Computed values

Ge3Si4C3 (R3m) was studied in SCAN+rVV10 (remark: doubtful: it includes the strain energy of another functional's geometry), where its energy of formation equals 0.46 eV/atom.